DFT results

We ran MVS on WV₂Se₄Te₂ in P3m1 (spin-unpolarized) and found that its density of states N(E) averaged over approximately EF ± 0.2 eV is 0.926 states/eV per atom. When LaCoIr in Imma (under 10 GPa pressure) is calculated with GGA-PBEsol, the density of states N(E) averaged over approximately EF ± 0.2 eV is 0.985 states/eV per atom. When PtSbS in P2₁3 is calculated with r²SCAN, the density of states N(E) averaged over approximately EF ± 0.4 eV is 0.405 states/eV per atom. When Sn₅Pb₃Si₂ in Imm2 (-4.5% equibiaxial strain in (010), other strain components zero) is calculated with r²SCAN, the density of states N(E) averaged over approximately EF ± 0.2 eV is 0.105 states/eV per atom, the strain energy is 47.63 meV atom⁻¹ and the average in-plane normal stress (+ tensile, − compressive) is -5.509 GPa.